{"compound": "SiC (silicon carbide)", "space_group": "No. 216", "system": "Si on C's site at the C core of the 90° Shockley partial, Burgers vector 1/6⟨112⟩, line along ⟨110⟩, glide plane (111), core structure: glide set, with the double-period reconstruction, one defect per 12.3 Å of line", "method": "r2SCAN", "remark": "this method missed its lab check in Si", "binding energy to the dislocation (positive if they attract, Fermi level 0.52 eV above the valence band) [eV]": 3.10, "binding energy to the dislocation (positive if they attract, Fermi level 1.72 eV above the valence band) [eV]": 3.10}